Q: What does vdW-DF3-opt2 give for neutral C on the N site (C_N) (site 2 of 3) in TaMo3CN3 (P3m1, trigonal) (32-atom host supercell, chemical potentials taken from the elemental phases) (remark: doubtful: it includes the strain energy of another functional's geometry)?
A: The formation energy E_f is 0.92 eV.

Q: What does DFT-r2SCAN give for a neutral vacancy on the In sublattice (V_In) in MgPd3In3 (R-3m, rhombohedral) (28-atom host supercell, chemical potentials taken from the elemental phases) (remark: doubtful)?
A: The formation energy E_f is 1.52 eV.

Q: What does DFT-HSE06 give for a neutral vacancy on the S sublattice (V_S) (site 1 of 3) in ordered PbS0.75Se0.25 (P2/m, monoclinic) (32-atom host supercell, chemical potentials taken from the elemental phases) (remark: doubtful: it includes the strain energy of another functional's geometry)?
A: The formation energy E_f is 2.15 eV.

Task: estimate the DFT-HSE06 result for neutral Hf on the vanadium site (Hf_V) (site 2 of 2) in HfV3C4 (R-3m, rhombohedral) (32-atom host supercell, chemical potentials taken from the elemental phases) (remark: doubtful: it includes the strain energy of another functional's geometry).
Answer: formation energy E_f -0.58 eV

Q: What does DFT-HSE06 give for a neutral vacancy on the As sublattice (V_As) in Y6As2PS3 (P-1, triclinic) (36-atom host supercell, chemical potentials taken from the elemental phases) (remark: doubtful: it includes the strain energy of another functional's geometry)?
A: The formation energy E_f is 3.92 eV.

Q: What does MS0 give for neutral Mg on the Pd site (Mg_Pd) (site 1 of 4) in Mg2Pd9Au (P4/mmm, tetragonal) (24-atom host supercell, chemical potentials taken from the elemental phases) (remark: doubtful: it includes the strain energy of another functional's geometry)?
A: The formation energy E_f is -1.81 eV.

Task: estimate the MACE-MPA-0 (machine-learned potential) result for neutral Ni on the Si site (Ni_Si) in CaNi3Si2 (P6/mmm, hexagonal) (36-atom host supercell, chemical potentials taken from the elemental phases).
Answer: formation energy E_f 1.15 eV

Task: estimate the r2SCAN+D3(BJ)-ATM result for neutral Sc on the Mg site (Sc_Mg) in MgSc2Al9 (P4/mmm, tetragonal) (48-atom host supercell, chemical potentials taken from the elemental phases).
Answer: formation energy E_f -2.11 eV

Task: estimate the r2SCAN-L result for a neutral vacancy on the Al sublattice (V_Al) in In2Al2NAs3 (Amm2, orthorhombic) (32-atom host supercell, chemical potentials taken from the elemental phases) (remark: doubtful: it includes the strain energy of another functional's geometry).
Answer: formation energy E_f 3.34 eV

Task: estimate the DFT-PBEsol result for neutral Ni on the Zr site (Ni_Zr) (6-fold site) in Zr10NiSnSb4 (C2, monoclinic) (32-atom host supercell, chemical potentials taken from the elemental phases).
Answer: formation energy E_f 1.36 eV

Q: What does optB88-vdW give for a neutral vacancy on the Se sublattice (V_Se) in ZrNbSe2Te2 (P2/m, monoclinic) (24-atom host supercell, chemical potentials taken from the elemental phases) (remark: doubtful: it includes the strain energy of another functional's geometry)?
A: The formation energy E_f is 2.36 eV.

Task: estimate the PET-MAD-S 1.6 (machine-learned potential) result for a neutral Mo self-interstitial (Mo_i) in Mo3Se3I (R-3, rhombohedral) (28-atom host supercell, chemical potentials taken from the elemental phases).
Answer: formation energy E_f 1.99 eV

Task: estimate the N12 result for neutral La on the Ga site (La_Ga) (4-fold site) in La2Ir4CuGa3 (P-4m2, tetragonal) (30-atom host supercell, chemical potentials taken from the elemental phases) (remark: doubtful: it includes the strain energy of another functional's geometry).
Answer: formation energy E_f 0.67 eV

Task: estimate the PET-OMat-S (machine-learned potential) result for a neutral vacancy on the Hg sublattice (V_Hg) (next to 4 S) in Hg2Zn4S3Se3 (P1, triclinic) (24-atom host supercell, chemical potentials taken from the elemental phases).
Answer: formation energy E_f 2.37 eV

Task: estimate the DFT-r2SCAN result for a neutral vacancy on the Rh sublattice (V_Rh) (site 1 of 2) in BaRh2Si9 (P-1, triclinic) (48-atom host supercell, chemical potentials taken from the elemental phases).
Answer: formation energy E_f 4.50 eV

Task: estimate the MACE-MPA-0 (machine-learned potential) result for a neutral Ca self-interstitial (Ca_i) in Ca2AlO4 (I4/mmm, tetragonal) (35-atom host supercell, chemical potentials taken from the elemental phases).
Answer: formation energy E_f -4.34 eV